Calculated properties

Within DFT-HSE06, monoclinic Tl3Y2NpTe6 (C2/m) is found to have a computed bandgap of 1.08 eV.
monoclinic K3ScTe3 (C2/m) was studied in r2SCAN+rVV10, where its me* equals 3.20 m_0.
Within DFT-r2SCAN, monoclinic LaMg9Ag3 (C2/m) is found to have an elastic tensor component C46 of 1.0 GPa.
Ti2CBi (Pmmn) was studied in r2SCAN+rVV10, where its elastic tensor component C11 equals 298 GPa, its elastic tensor component C12 equals 51.9 GPa, its elastic tensor component C13 equals 17.5 GPa, its elastic tensor component C22 equals 239 GPa, its elastic tensor component C23 equals 23.9 GPa and its elastic tensor component C33 equals 57.4 GPa.
tetragonal K2TeO2F4 (I4/m) was studied in DFT-r2SCAN, where its first-order pressure coefficient of the electronic gap equals 41.6 meV/GPa, its computed band gap volume deformation potential equals -0.75 eV, its computed volume deformation potential of the minimum direct band gap equals -0.56 eV and its hydrostatic bulk modulus equals 18.0 GPa.
monoclinic Co3Ir7 (C2/m) was studied in DFT-r2SCAN, where its incompressibility equals 304 GPa.
Within DFT-r2SCAN, Ti3Cu2Al4 (C2/m) is found to have a G of 90.0 GPa, an E-modulus of 219 GPa, a Poisson's ratio of 0.22, a density ρ of 4.67 g/cm3, a hydrostatic bulk modulus of 129 GPa and a universal anisotropy factor AU of 0.05.
Within r2SCAN+U, tetragonal Mg30ZnCrO32 (P4/mmm) is found to have a splitting between the top valence band and the next same-spin band of 1.73 eV.